Formula & Case & Functional & Remark & Electron binding energy of occupied level 14, numbered downward from the highest with degenerate levels taken together [eV] & Electron binding energy of occupied level 15, numbered downward from the highest with degenerate levels taken together [eV] & Electron binding energy of occupied level 16, numbered downward from the highest with degenerate levels taken together [eV] & Electron binding energy of occupied level 17, numbered downward from the highest with degenerate levels taken together [eV] & Electron binding energy of occupied level 18, numbered downward from the highest with degenerate levels taken together [eV] & Electron binding energy of occupied level 19, numbered downward from the highest with degenerate levels taken together [eV] \\
\hline
gaseous SnCl3(NiPr2) & name: trichloro(diisopropylamido)tin & G0W0@ωB97X-D3(BJ)//ωB97X-D3(BJ) & not checked against measurements & 14.5 & 14.8 & 15.3 & 15.8 & 16.5 & 17.2 \\